1. NiSnO3 (space group R-3): HSE06 maximum local spin moment 1.735 μB
2. C15 LaAl2, Ge_Al, 1 in 16: r2SCAN+D3(BJ) substitution energy E_sub -0.2 eV
3. (100) Ti3CN2 surface (space group P4/nmm), 9.0 Å film: HSE06 density of states within about 0.2 eV of the Fermi energy 0.297 states/eV per atom
4. (100) HfTi2Al2 surface (space group P4/mbm), 14.7 Å film: r2SCAN+SOC vacuum work function 3.9 eV